rhombohedral LaNbN2Cl2 (space group R3m), freestanding sheet, 2 layers; DFT-LDA (remark: doubtful); ionization energy 7.24 eV
rhombohedral Au4Ag (space group R-3m), (10-11) facet, 10.1 Å film; DFT (PBE); work function 4.96 eV
HfZrV2S3Se5, freestanding sheet; DFT (PBEsol); net moment 0.16 μB/atom
rhombohedral Nb4C3 (space group R-3m); DFT (PBEsol); lattice constant a 3.123 Å; lattice constant c 30.42 Å; vs experimental value: a = 3.14, c = 30.1 Å (laitakarite type)